{"formula": "(010)-oriented oP10-FeB4 surface", "case": "5.3-Å-thick slab", "xc": "LDA", "remark": "doubtful: it includes the strain energy of another functional's geometry", "γ_surf [J m⁻²]": 4.35}
{"formula": "(11-20)-oriented Mg2CdZnTe4 surface", "sg": "#160", "case": "11.2-Å-thick slab", "xc": "HSE06", "γ_surf [J m⁻²]": 0.28}